{"formula": "Gd₃Si₂O₈Br", "sg": "Ima2", "xc": "r2SCAN meta-GGA", "bulk modulus [GPa]": 105}
{"formula": "CsHg₂Bi", "sg": "Pnma", "xc": "r2SCAN meta-GGA", "calculated band gap [eV]": 0.00}
{"formula": "Zr4SnS8", "sg": "R-3m", "case": "(0001) surface", "xc": "r2SCAN+rVV10", "surface energy [J/m2]": 0.25}
{"formula": "MnFe₇(PO₄)₈", "sg": "Pm", "xc": "r2SCAN+U", "formation energy [eV/atom]": -2.21}